Simulation summary

Compound  Functional  Theoretical band gap [eV]  experiment
Si-I  HSE06  1.19  band gap = 1.12 eV (cubic, 298 K)